compound, system, method, remark, "Ga 1s binding energy shift in the initial-state approximation, relative to the Ga mean in the pristine film [eV]", defect-induced initial-state shift in the Ga 1s binding energy of the same atom [eV]
a-InGaZnO₄ at a low density of 4.75 g/cm³, "Ga atom (bonded to 4 O; 3.95 Å from the defect) at an O vacancy holding two H (charge 0; as two H on metals; the missing O was bonded to 1 In, 1 Ga and 1 Zn; nearest metals Ga at 2.0 Å, Zn at 2.2 Å, In at 2.2 Å, Ga at 3.0 Å and Zn at 3.7 Å)", r²SCAN, not checked against measurements; a learned potential made the glass; with the core hole its sign may differ, -0.24, 0.01